Task: estimate the DFT-LDA result for an atomically thin sheet of CdI2-type ferrous iodide (1L).
Answer: magnetization M 1.33 μB/atom

Q: What does DFT-LDA give for a thin film exposing the (10-10) face of CdO (cadmium(II) oxide) (ca. 12 Å thick, outermost cadmium exchanged for nickel)?
A: The magnetization M is 0.24 μB/atom.

Task: estimate the DFT-LDA result for Co2PtAl intermetallic in I4/mmm, No. 139.
Answer: magnetization M 0.67 μB/atom

Task: estimate the DFT-LDA result for a (010) film of PtSi (about 7 Å thick, with Ti for the outermost Pt).
Answer: magnetization M 0.00 μB/atom

Q: What does DFT-LDA give for an atomically thin sheet of manganese titanium iodide MnTiI6 in R3, No. 146 (2-layer slab)?
A: The magnetization M is 0.62 μB/atom.

Q: What does GGA-PBE give for FeCo intermetallic in R-3m, No. 166?
A: The magnetization M is 2.24 μB/atom.
In the lab, FeCo (Pm-3m) shows a saturation moment per atom of 2.4 μB (nearly complete atomic order).

Q: What does GGA-PBEsol give for the (110) surface of MnFe2Ni3 in Pmmm (6.1 Å film)?
A: The magnetization M is 1.81 μB/atom.

Q: What does DFT-LDA give for the (111) surface of fcc cobalt metal (thickness t = 16.0 Å)?
A: The magnetization M is 1.58 μB/atom.

Q: What does GGA-PBEsol give for Ni4TiSiO8 in F-43m, No. 216?
A: The magnetization M is 0.57 μB/atom.

Task: estimate the GGA-PBEsol result for the (100) surface of FeCo4 intermetallic in C2/m, No. 12 (thickness t = 10.7 Å).
Answer: magnetization M 1.85 μB/atom

Q: What does DFT-LDA give for MnCoNi2 intermetallic in Pmmm, No. 47 (remark: not the ground state)?
A: The magnetization M is 1.39 μB/atom.

Task: estimate the rev-vdW-DF2 result for an atomically thin sheet of FePS3 (iron thiophosphate) in C2/m, No. 12 (2-layer slab).
Answer: magnetization M 0.72 μB/atom

Q: What does GGA-PBEsol give for a thin film exposing the (110) face of Mo (molybdenum) (ca. 9 Å thick, outermost molybdenum exchanged for iron)?
A: The magnetization M is 1.27 μB/atom.

Q: What does LDA+U give for the (0001) surface of A-gadolinium(III) oxide (thickness t = 11.7 Å)?
A: The magnetization M is 2.80 μB/atom.

Q: What does GGA-PBEsol give for the iron cobalt phosphide FeCoP in Pnma, No. 62?
A: The magnetization M is 0.67 μB/atom.

Task: estimate the r²SCAN result for the silver chromium telluride AgCrTe2 in R3m, No. 160.
Answer: magnetization M 0.75 μB/atom

Task: estimate the DFT-LDA result for the manganese aluminum arsenide Mn2AlAs in P21, No. 4.
Answer: magnetization M 0.92 μB/atom

Q: What does rev-vdW-DF2 give for the nickel titanium chloride NiTiCl6 in R3, No. 146?
A: The magnetization M is 0.25 μB/atom.

Q: What does GGA-PBE give for the (110) surface of molybdenum nickel silicide MoNiSi in F-43m, No. 216 (thickness t = 7.9 Å)?
A: The magnetization M is 0.22 μB/atom.

Q: What does r²SCAN give for the (001) surface of MnP in Pnma (5.8 Å film)?
A: The magnetization M is 1.39 μB/atom.

Task: estimate the r2SCAN+rVV10 result for Pr (praseodymium) in P63/mmc, No. 194.
Answer: magnetization M 3.08 μB/atom

Task: estimate the GGA-PBEsol result for the (100) surface of CaFe2PAs in I4mm (3.9 Å film).
Answer: magnetization M 0.66 μB/atom

Q: What does GGA-PBE give for a thin film exposing the (001) face of ScSb (scandium monoantimonide) (ca. 12 Å thick, outermost scandium exchanged for gadolinium)?
A: The magnetization M is 1.74 μB/atom.

Task: estimate the GGA-PBE result for a sheet of HfZrVSe6.
Answer: magnetization M 0.13 μB/atom